DFT results

[r2SCAN] Ge1 Ni1 Sc1 (Pnma): intrinsic resistivity at 300 K = 34 uOhm cm